Mg2La8Ag4ZnCu in P2/m
functional: r2SCAN
formation energy from the elements: -0.21 eV/atom